[DFT-PBEsol] PdTe2 (P-3m1), B substituting for Te, 1 in 18: N(E) within ~0.4 eV of EF = 0.465 states/eV per atom
[DFT-PBEsol] Sc₂Te₃ (scandium(III) telluride) (#148), (112̄0) facet, 14.1 Å thick: EA = 4.97 eV
[r²SCAN-L] Sc₄WRu₅ (#123), neutral antisite W on the Ru sublattice (site 1 of 3), 40-atom cell, μi = μi(pure element) (remark: doubtful: it includes the strain energy of another functional's geometry): formation energy E_f = 3.00 eV
[HISS] V₆RuCo (#200), Co-site Ir, 1/4 substitution: N(E) within ~0.4 eV of EF = 0.466 states/eV per atom
[HSE12] TiTa₃Nb₂C₃ (#156), Ta-site W (site 1 of 3), 1/12 substitution: N(E) within ~0.4 eV of EF = 0.268 states/eV per atom
[DFT-HSE06] ilmenite-type CuVO₃ (#148), Cu-site Zr, 1/8 substitution: theoretical largest energy gap near the Fermi level = 0.940 eV, theoretical ε(lowest unoccupied) − ε(highest occupied) = 0.940 eV, total spin moment ms of the cell = 3 μ_B, largest on-site spin moment = 1.004 μ_B
[BEEF-vdW] Pd₃CuSe₆ (#146), Pd-site Fe (site 1 of 3), 1/12 substitution (remark: doubtful): substitution energy = 0.25 eV
[r²SCAN+rVV10] In₃PAs₂ (#6), In-site Fe (site 3 of 6), 8.33% Fe-doped: theoretical ε(lowest unoccupied) − ε(highest occupied) = 0.065 eV
[DFT-HSE06] Ta₂W₄Mo (#166): N(E) within ~0.4 eV of EF = 0.315 states/eV per atom
[r²SCAN+SOC] Y₂Pt₄InAl (101̄0) (#164), 11.5 Å thick: N(E) within ~0.2 eV of EF = 0.508 states/eV per atom
[DFT-HSE06] Ti₈C₂N₃ (110) (#12), 5.1 Å thick (remark: doubtful: it includes the strain energy of another functional's geometry): γ_surf = 2.56 J/m^2
[DFT-HSE06] HfNbMnCo (110) (#216), 8.7 Å thick: theoretical energy band gap = 0.00 eV
[MS-PBEl] Ti₄CSb₂ (#139): N(E) within ~0.2 eV of EF = 0.901 states/eV per atom
[WC] MoAs₂ (molybdenum diarsenide) (#36), (110) facet, 9.3 Å thick: N(E) within ~0.2 eV of EF = 0.682 states/eV per atom
[DFT-HSE06] Co₈Ni (#139), neutral antisite Ni on the Co sublattice (next to 11 Co and 1 Ni), simulation box of 27 atoms (remark: doubtful: the cells may be in different spin or electronic states, so their differences needn't come from the stated change): N(E) within ~0.4 eV of EF = 0.255 states/eV per atom, spin polarisation near the Fermi level = -40.88 %, total spin moment ms of the cell = 47.8 μ_B, largest on-site spin moment = 2.077 μ_B
[r²SCAN+SOC] PdAuAg₄ (100) (#12), 12.8 Å thick: N(E) within ~0.2 eV of EF = 0.292 states/eV per atom